Simulation summary

With rev-vdW-DF2, we obtain for Cu$_{3}$Al$_{2}$InSe$_{6}$ (space group C2) (remark: doubtful: it includes the strain energy of another functional's geometry) an energy relative to the composition-weighted average of CuAlSe$_{2}$ and CuInSe$_{2}$ in their P$\bar{4}$m2 forms of -8.227 meV atom⁻¹.